Calculated properties

When hexagonal Sc6RhBi2 [No. 189] is calculated with DFT-r2SCAN, the electrons per atom (filled shells, Sc 3d) is 1.8, the band centre from the Fermi level (filled shells, Sc 3d) is -1.67 eV, the electrons per atom (filled shells, Rh 4d) is 8.4, the band centre from the Fermi level (filled shells, Rh 4d) is -2.92 eV, the electrons per atom (filled shells, Bi 6s) is 1.7 and the band centre from the Fermi level (filled shells, Bi 6s) is -11.64 eV.
We ran DFT-r2SCAN on rhombohedral Ce5Th3N8 [No. 166] and found that its electrons per atom (filled shells, Th 5f) is 0.6, its band centre from the Fermi level (filled shells, Th 5f) is -2.57 eV, its electrons per atom (filled shells, N 2p) is 3.9 and its band centre from the Fermi level (filled shells, N 2p) is -3.16 eV.
We ran DFT-r2SCAN on hexagonal Nb4AuC2O [No. 187] and found that its electrons per atom (filled shells, O 2p) is 4.9 and its band centre from the Fermi level (filled shells, O 2p) is -6.63 eV.
When Ba3SiO [C2/m] is calculated with r2SCAN+rVV10, the electrons per atom (filled shells, Ba 5p) is 5.9, the band centre from the Fermi level (filled shells, Ba 5p) is -14.02 eV, the electrons per atom (filled shells, Si 3p) is 3.8, the band centre from the Fermi level (filled shells, Si 3p) is -1.46 eV, the electrons per atom (filled shells, O 2p) is 5.3 and the band centre from the Fermi level (filled shells, O 2p) is -3.69 eV.
When cubic HfMn4Ga [No. 216] is calculated with DFT-r2SCAN, the electrons per atom (filled shells, Ga 4p) is 2.7 and the band centre from the Fermi level (filled shells, Ga 4p) is -3.42 eV.
When cubic NbMnRu2 [No. 225] is calculated with DFT-r2SCAN, the electrons per atom (filled shells, Nb 4d) is 4.1, the band centre from the Fermi level (filled shells, Nb 4d) is -3.05 eV, the electrons per atom (filled shells, Mn 3d) is 5.5, the band centre from the Fermi level (filled shells, Mn 3d) is -2.82 eV, the electrons per atom (filled shells, Ru 4d) is 7.4 and the band centre from the Fermi level (filled shells, Ru 4d) is -2.63 eV.
We ran DFT-r2SCAN on orthorhombic Fe5Ga2B2 [No. 64] and found that its electrons per atom (filled shells, B 2p) is 2.8 and its band centre from the Fermi level (filled shells, B 2p) is -5.14 eV.
We ran DFT-r2SCAN on orthorhombic potassium metaarsenate [No. 19] and found that its electrons per atom (filled shells, K 3p) is 6.0, its band centre from the valence band top (filled shells, K 3p) is -10.55 eV, its electrons per atom (filled shells, As 4s) is 0.5, its band centre from the valence band top (filled shells, As 4s) is -7.96 eV, its electrons per atom (filled shells, As 4p) is 1.3 and its band centre from the valence band top (filled shells, As 4p) is -4.23 eV.